Computed values

Cu₇Mn [No. 12] / r2SCAN meta-GGA (remark: the magnetic order is undecided) / magnetization M: 0.51 μB per atom